Formula & System & Theory & Remark & Result \\
\hline
bare Si0.5Ge0.5(100), with buckled dimers (p(2×2)) & etch step Cl2(g) → Cl (on 1 Ge) + Cl (on 1 Si) (Cl2 breaking its Cl-Cl bond), periodic slab with a lateral area of 1.22 nm² & r2SCAN+rVV10 & one random arrangement of the alloy & change in the cell's outward dipole (with the products adsorbed, from the surface before the step) -0.30 e Å \\
HCl-mediated Al–N bond scission in aqueous [Al(OH)$_{3}$–NH$_{2}$]⁻ (cluster model for AlN in alkaline media) & pathway with the new ligand coordinating to the metal first, 3 additional explicit waters, preformed etchant complex at 1 mol/L & LC-ωPBE-D3(BJ)/SMD//B3LYP-D4 & this method missed its lab check; the metal has fewer neighbors than in many solids, so may react far more easily than its film; the metal may hold too few waters; ωB97M-V's barriers on metals are below measured ones & Gibbs energy barrier at 25 °C (largest rise from the reactants or any minimum reached first) 41.6 kJ/mol; log10 of the Eyring rate per bond in s⁻¹ (25 °C, 1 mol/L of preassociated etchant) 5.5 \\
Hf$_{0.5}$Zr$_{0.5}$O$_{2}$ (polar orthorhombic Pca2₁) doped with La on 6.25% of the cation sublattice and charge-balanced by vacancies on 1.56% of O sites & unstressed, disorder represented by a single Hf$_{15}$Zr$_{15}$La$_{2}$O$_{63}$ quasirandom cell & r2SCAN+rVV10 & not checked against measurements & mean optical permittivity 4.86 \\
InGaZnO$_{4}$ (amorphous, low density, 5.24 g/cm³) & H atom (of a hydroxyl; nearest O at 0.966 and 2.47 Å; its O has Ga at 1.88 Å (which has 4 O), In at 2.15 Å (5 O)) at interstitial H (charge +1; as a hydroxyl; nearest metals Ga at 2.4 Å, In at 2.6 Å, Zn at 3.2 Å, Zn at 3.4 Å and Ga at 3.8 Å) & HSE06 on r2SCAN geometries & such values missed their lab check, which had only other elements; a learned potential made the glass; the structure isn't a minimum in HSE06 & quadrupole coupling C_Q of ²H 0.299 MHz; field-gradient asymmetry η 0.08 \\